Mo solute at the Σ5(310)[001] STGB in fcc Cu, most stable solute configuration, Γ = 1/0.81 atoms/nm² by r²SCAN → nearest Cu neighbour distance from the Mo solute 2.65 Å, Bader partial charge of the Mo impurity atom 0.68 e, local magnetic moment of the Mo solute from Hirshfeld analysis 1.37 μB, V_Voronoi of the Mo solute 14.6 Å^3